At the DFT (LDA) level, TiO$_2$ (anatase, 12 f.u.) with 4 of the Ti sites occupied by Al and 2 of the O sites vacant (SQS, no configurational averaging, zero stress, space group: P1, axes: ideal anatase cell, a ≤ b) (remark: not checked against measurements; an anion lies between two sites, so this means little; includes local shifts around the defects) shows a mean Ti polar displacement ⟨u$_a$⟩ of 0.001 Å, a mean Ti polar displacement along the b axis of 0.134 Å, an average polar displacement of Ti along c of 0.102 Å and a P$_{ion}$ (formal charges) of 24.1 μC/cm2.

According to r²SCAN+rVV10, Si-doped anatase TiO$_2$ (1 Si replacing Ti per 8 f.u.) ((101) film at -2% biaxial strain, space group Cm, the ideal anatase cell's axes) (remark: not checked against measurements; includes local shifts around the defects) has a mean Ti polar displacement ⟨u$_a$⟩ of 0.004 Å, a mean Ti polar displacement along the b axis of 0.000 Å, an average polar displacement of Ti along c of 0.010 Å and a P$_{ion}$ (formal charges) of 1.7 μC/cm2.